## lanthanum manganese palladium phosphide (La2MnPd3P4) in P-4m2
SevenNet-0 (machine-learned potential) results
remark: not the ground state
ΔEf: -0.9 eV atom⁻¹